DFT results

Q: What does GFN1-xTB (tight binding) give for ordered InP0.5As0.5 [No. 31]?
A: The volume is 27.3 Å³ per atom.

Q: What does EAM (force field) give for TaMo [No. 129] (SL with (m, n) = (2, 2))?
A: The volume is 16.7 Å³ per atom.

Task: estimate the Stillinger-Weber (force field) result for CdHgSSe [No. 160].
Answer: volume 26.4 Å³ per atom

Task: estimate the PBEsol result for ZrTaSi2 [No. 31].
Answer: volume 16.2 Å³ per atom

Q: What does optB88-vdW give for LaYCF [No. 156] (SL with (m, n) = (3, 3))?
A: The volume is 18.0 Å³ per atom.

Task: estimate the MACE-MPA-0 (machine-learned potential) result for Ti2TaNbRu4 [No. 123].
Answer: volume 15.2 Å³ per atom

Q: What does MACE-MPA-0 (machine-learned potential) give for La2Te2BrCl [No. 14] (SL with (m, n) = (2, 2))?
A: The volume is 29.7 Å³ per atom.

Task: estimate the r2SCAN+rVV10 result for MoSTe [R3m].
Answer: volume 21.4 Å³ per atom